Relaxed structures from a DFT study of Al(N(CH3)2)3 adsorbed on Al/Ru-terminated RuAl(110)

They can include metastable forms and reference structures, such as a clean host or a free molecule. Learned potentials proposed many of the starting structures, and made any amorphous part.

A slab (Al57C6H18N3Ru56), relaxed in rev-vdW-DF2 with the first 56 atoms held:
140
Lattice="14.6617 0 0 -4.8872 12.0953 0 0 0 25" pbc="T T F"
Al 3.665 0 6
Al 10.996 0 6
Ru 1.222 0.864 6
Ru 8.553 0.864 6
Al 6.109 1.728 6
Al 13.44 1.728 6
Ru 3.665 2.592 6
Ru 10.996 2.592 6
Al 1.222 3.456 6
Al 8.553 3.456 6
Ru -1.222 4.32 6
Ru 6.109 4.32 6
Al 3.665 5.184 6
Al 10.996 5.184 6
Ru 1.222 6.048 6
Ru 8.553 6.048 6
Al -1.222 6.912 6
Al 6.109 6.912 6
Ru 3.665 7.776 6
Ru 10.996 7.776 6
Al 1.222 8.639 6
Al 8.553 8.639 6
Ru -1.222 9.503 6
Ru 6.109 9.503 6
Al -3.665 10.367 6
Al 3.665 10.367 6
Ru 1.222 11.231 6
Ru 8.553 11.231 6
Al 0 0 8.116
Al 7.331 0 8.116
Ru 4.887 0.864 8.116
Ru 12.218 0.864 8.116
Al 2.444 1.728 8.116
Al 9.774 1.728 8.116
Ru 0 2.592 8.116
Ru 7.331 2.592 8.116
Al 4.887 3.456 8.116
Al 12.218 3.456 8.116
Ru 2.444 4.32 8.116
Ru 9.774 4.32 8.116
Al 0 5.184 8.116
Al 7.331 5.184 8.116
Ru -2.444 6.048 8.116
Ru 4.887 6.048 8.116
Al 2.444 6.912 8.116
Al 9.774 6.912 8.116
Ru 0 7.776 8.116
Ru 7.331 7.776 8.116
Al -2.444 8.639 8.116
Al 4.887 8.639 8.116
Ru 2.444 9.503 8.116
Ru 9.774 9.503 8.116
Al 0 10.367 8.116
Al 7.331 10.367 8.116
Ru -2.444 11.231 8.116
Ru 4.887 11.231 8.116
Ru 1.227 0.867 10.212
Ru 8.564 0.852 10.21
Al 6.114 1.726 10.193
Al 13.449 1.732 10.21
Ru 3.664 2.591 10.212
Ru 11.006 2.587 10.207
Al 1.22 3.455 10.2
Al 8.555 3.457 10.205
Ru -1.225 4.317 10.211
Ru 6.105 4.322 10.216
Al 3.665 5.184 10.214
Al 10.991 5.183 10.203
Ru 1.21 6.047 10.206
Ru 8.549 6.052 10.217
Al -1.233 6.905 10.212
Al 6.108 6.913 10.219
Ru 3.653 7.782 10.202
Ru 10.993 7.778 10.212
Al 1.238 8.647 10.239
Al 8.55 8.64 10.219
Ru -1.219 9.492 10.206
Ru 6.105 9.517 10.201
Al -3.659 10.37 10.204
Ru 1.232 11.22 10.211
Ru 8.558 11.241 10.204
Al -1.22 12.088 10.207
Al 6.099 12.082 10.237
Al 3.668 10.362 10.302
Al 4.881 8.646 12.22
Al 0.003 0.014 12.338
Ru 4.909 0.878 12.287
Ru 12.231 0.87 12.293
Al 2.458 1.712 12.344
Al 9.772 1.752 12.303
Ru 0.02 2.603 12.306
Ru 7.311 2.577 12.289
Al 12.226 3.446 12.346
Al 4.868 3.466 12.341
Ru 2.415 4.306 12.296
Ru 9.78 4.323 12.301
Al -0.021 5.191 12.341
Al 7.337 5.17 12.34
Ru 4.897 6.034 12.332
Ru 12.193 6.03 12.308
Al 2.455 6.898 12.279
Al 9.77 6.929 12.345
Ru -0.011 7.767 12.294
Ru 7.337 7.76 12.337
Al -2.436 8.628 12.343
Ru 9.804 9.524 12.299
Al 7.35 10.345 12.274
Al -0.021 10.375 12.302
Ru -2.445 11.228 12.305
Al 2.476 12.059 12.275
Ru 2.393 9.467 12.54
Ru 4.948 11.265 12.535
H 4.691 6.548 14.257
H 6.906 8.154 14.292
Al 4.082 9.781 14.576
N 2.175 9.633 14.803
N 4.934 11.496 14.796
H 8.089 0.661 14.922
H 6.981 10.884 14.924
H 1.693 11.722 14.877
H 11.599 0.53 15.041
H 1.928 7.513 14.973
H 0.445 8.453 15.135
H 9.627 1.481 15.186
H 0.335 10.636 15.163
C 4.565 7.01 15.325
C 1.416 10.776 15.349
C 6.303 11.636 15.332
C 9.077 0.54 15.373
C 6.485 8.323 15.369
C 1.524 8.44 15.384
N 5.053 8.352 15.389
H 3.504 6.913 15.558
H 6.948 9.245 15.722
H 5.141 6.331 15.974
H 6.883 7.476 15.951
H 1.565 10.858 16.444
H 6.306 11.575 16.439
H 8.968 0.422 16.468
H 1.624 8.43 16.488

A slab (Al57C6H18N3Ru56), relaxed in rev-vdW-DF2 with the first 56 atoms held:
140
Lattice="14.6617 0 0 -4.8872 12.0953 0 0 0 25" pbc="T T F"
Al 3.665 0 6
Al 10.996 0 6
Ru 1.222 0.864 6
Ru 8.553 0.864 6
Al 6.109 1.728 6
Al 13.44 1.728 6
Ru 3.665 2.592 6
Ru 10.996 2.592 6
Al 1.222 3.456 6
Al 8.553 3.456 6
Ru -1.222 4.32 6
Ru 6.109 4.32 6
Al 3.665 5.184 6
Al 10.996 5.184 6
Ru 1.222 6.048 6
Ru 8.553 6.048 6
Al -1.222 6.912 6
Al 6.109 6.912 6
Ru 3.665 7.776 6
Ru 10.996 7.776 6
Al 1.222 8.639 6
Al 8.553 8.639 6
Ru -1.222 9.503 6
Ru 6.109 9.503 6
Al -3.665 10.367 6
Al 3.665 10.367 6
Ru 1.222 11.231 6
Ru 8.553 11.231 6
Al 0 0 8.116
Al 7.331 0 8.116
Ru 4.887 0.864 8.116
Ru 12.218 0.864 8.116
Al 2.444 1.728 8.116
Al 9.774 1.728 8.116
Ru 0 2.592 8.116
Ru 7.331 2.592 8.116
Al 4.887 3.456 8.116
Al 12.218 3.456 8.116
Ru 2.444 4.32 8.116
Ru 9.774 4.32 8.116
Al 0 5.184 8.116
Al 7.331 5.184 8.116
Ru -2.444 6.048 8.116
Ru 4.887 6.048 8.116
Al 2.444 6.912 8.116
Al 9.774 6.912 8.116
Ru 0 7.776 8.116
Ru 7.331 7.776 8.116
Al -2.444 8.639 8.116
Al 4.887 8.639 8.116
Ru 2.444 9.503 8.116
Ru 9.774 9.503 8.116
Al 0 10.367 8.116
Al 7.331 10.367 8.116
Ru -2.444 11.231 8.116
Ru 4.887 11.231 8.116
Al 3.669 -0.001 10.204
Al 11.004 0.003 10.204
Ru 1.223 0.866 10.212
Ru 8.556 0.864 10.211
Al 6.105 1.726 10.206
Al 13.439 1.726 10.202
Ru 3.653 2.594 10.204
Ru 10.995 2.594 10.211
Al 1.211 3.452 10.211
Al 8.55 3.46 10.194
Ru -1.228 4.317 10.211
Ru 6.099 4.327 10.21
Al 3.672 5.195 10.235
Al 10.993 5.192 10.207
Ru 1.218 6.039 10.207
Ru 8.542 6.062 10.211
Al -1.226 6.91 10.207
Ru 3.67 7.759 10.206
Ru 10.993 7.788 10.207
Al 1.228 8.638 10.223
Al 8.537 8.631 10.242
Ru -1.216 9.501 10.212
Ru 6.123 9.5 10.203
Al -3.653 10.374 10.212
Al 3.665 10.361 10.2
Ru 1.226 11.226 10.217
Ru 8.565 11.228 10.208
Al 6.104 6.914 10.294
Al 4.903 8.622 12.223
Al 7.323 0.023 12.333
Ru 4.878 0.855 12.301
Ru 12.236 0.868 12.302
Al 2.433 1.736 12.345
Al 9.793 1.723 12.339
Ru -0.025 2.578 12.307
Ru 7.354 2.604 12.289
Al 4.887 3.421 12.292
Al 12.201 3.468 12.343
Ru 2.43 4.311 12.296
Ru 9.753 4.313 12.289
Al -0.005 5.168 12.339
Al 7.304 5.223 12.273
Ru -2.444 6.051 12.306
Al 2.425 6.932 12.296
Al 9.789 6.909 12.309
Ru -0.02 7.758 12.305
Al -2.446 8.649 12.342
Ru 2.467 9.533 12.328
Ru 9.788 9.51 12.298
Al 0.013 10.345 12.346
Al 7.328 10.382 12.298
Ru -2.418 11.245 12.31
Ru 4.884 11.242 12.28
Al -4.868 12.087 12.342
Ru 4.822 5.997 12.523
Ru 7.369 7.808 12.54
H 3.112 9.202 14.349
Al 5.625 7.418 14.578
H 6.663 4.423 14.829
N 4.913 5.649 14.754
N 7.501 7.735 14.791
H 8.224 5.73 14.948
H 3.006 4.725 14.988
H 8.879 9.348 14.976
H 5.138 3.552 15.08
H 2.996 6.507 15.136
H 7.149 9.813 15.107
H 9.457 6.985 15.178
C 5.667 4.505 15.284
C 3.571 5.603 15.367
C 8.399 6.726 15.374
C 7.886 9.04 15.364
C 3.426 9.257 15.428
N 4.681 8.581 15.63
H 3.475 10.334 15.686
H 2.593 8.807 16.013
H 5.782 4.595 16.382
H 3.653 5.512 16.468
H 8.263 6.676 16.473
H 7.954 8.975 16.467
C 5.051 8.626 17.037
H 5.97 8.047 17.227
H 5.235 9.662 17.389
H 4.255 8.2 17.686

A slab (Al57C6H18N3Ru56), relaxed in rev-vdW-DF2 with the first 56 atoms held:
140
Lattice="14.6617 0 0 -4.8872 12.0953 0 0 0 25" pbc="T T F"
Al 3.665 0 6
Al 10.996 0 6
Ru 1.222 0.864 6
Ru 8.553 0.864 6
Al 6.109 1.728 6
Al 13.44 1.728 6
Ru 3.665 2.592 6
Ru 10.996 2.592 6
Al 1.222 3.456 6
Al 8.553 3.456 6
Ru -1.222 4.32 6
Ru 6.109 4.32 6
Al 3.665 5.184 6
Al 10.996 5.184 6
Ru 1.222 6.048 6
Ru 8.553 6.048 6
Al -1.222 6.912 6
Al 6.109 6.912 6
Ru 3.665 7.776 6
Ru 10.996 7.776 6
Al 1.222 8.639 6
Al 8.553 8.639 6
Ru -1.222 9.503 6
Ru 6.109 9.503 6
Al -3.665 10.367 6
Al 3.665 10.367 6
Ru 1.222 11.231 6
Ru 8.553 11.231 6
Al 0 0 8.116
Al 7.331 0 8.116
Ru 4.887 0.864 8.116
Ru 12.218 0.864 8.116
Al 2.444 1.728 8.116
Al 9.774 1.728 8.116
Ru 0 2.592 8.116
Ru 7.331 2.592 8.116
Al 4.887 3.456 8.116
Al 12.218 3.456 8.116
Ru 2.444 4.32 8.116
Ru 9.774 4.32 8.116
Al 0 5.184 8.116
Al 7.331 5.184 8.116
Ru -2.444 6.048 8.116
Ru 4.887 6.048 8.116
Al 2.444 6.912 8.116
Al 9.774 6.912 8.116
Ru 0 7.776 8.116
Ru 7.331 7.776 8.116
Al -2.444 8.639 8.116
Al 4.887 8.639 8.116
Ru 2.444 9.503 8.116
Ru 9.774 9.503 8.116
Al 0 10.367 8.116
Al 7.331 10.367 8.116
Ru -2.444 11.231 8.116
Ru 4.887 11.231 8.116
Al 3.671 0 10.207
Al 11.005 0.006 10.213
Ru 1.225 0.858 10.214
Ru 8.561 0.865 10.211
Al 6.108 1.727 10.222
Al 13.445 1.729 10.201
Ru 3.67 2.591 10.214
Ru 10.999 2.593 10.211
Al 1.217 3.455 10.207
Al 8.554 3.456 10.201
Ru -1.232 4.325 10.208
Ru 6.109 4.319 10.215
Al 3.662 5.187 10.19
Al 10.985 5.179 10.211
Ru 8.547 6.046 10.211
Ru 1.211 6.057 10.214
Al -1.211 6.924 10.235
Al 6.107 6.918 10.208
Ru 3.656 7.788 10.211
Ru 10.994 7.766 10.209
Al 8.55 8.639 10.205
Ru -1.225 9.486 10.198
Ru 6.109 9.515 10.205
Al -3.666 10.364 10.223
Al 3.655 10.362 10.235
Ru 1.241 11.228 10.198
Ru 8.556 11.231 10.215
Al 1.22 8.639 10.289
Al 0.033 10.324 12.178
Al 7.311 0.025 12.304
Ru 4.857 0.853 12.328
Ru 12.25 0.882 12.307
Al 9.8 1.715 12.341
Al 2.423 1.764 12.316
Ru -0.016 2.585 12.302
Ru 7.362 2.606 12.303
Al 4.909 3.429 12.348
Al 12.204 3.47 12.345
Ru 2.469 4.343 12.288
Ru 9.75 4.306 12.311
Al 0.003 5.155 12.308
Al 7.313 5.202 12.344
Ru 4.861 6.026 12.288
Ru 12.209 6.046 12.292
Al 9.774 6.893 12.34
Al 2.41 6.957 12.278
Ru 7.339 7.781 12.305
Al 4.917 8.623 12.3
Al -2.467 8.666 12.306
Ru 9.747 9.481 12.309
Al 7.323 10.382 12.344
Ru 4.895 11.235 12.297
Ru -2.424 11.256 12.313
Al -4.87 12.07 12.35
Ru -0.068 7.737 12.541
Ru 2.51 9.547 12.527
H 4.653 0.242 14.354
H -1.702 11.264 14.381
Al 0.847 9.211 14.531
N -0.012 7.532 14.799
N 2.725 9.418 14.784
H 1.655 6.202 14.914
H 3.355 7.381 14.905
H 4.167 10.974 14.995
C -0.819 11.596 15.021
H -1.975 6.753 15.086
H -1.86 8.539 15.143
H 4.649 8.572 15.139
H 2.462 11.505 15.127
H 0.077 5.438 15.181
C 3.581 8.362 15.343
C 0.666 6.357 15.365
C -1.35 7.606 15.418
C 3.162 10.696 15.376
N -0.035 10.521 15.503
H 3.641 0.119 15.83
H 3.454 8.303 16.442
H 0.784 6.468 16.461
H -1.265 7.567 16.522
H 3.224 10.611 16.479
C 0.164 10.523 16.947
H 0.771 9.653 17.251
H 0.695 11.428 17.303
H -0.795 10.458 17.498
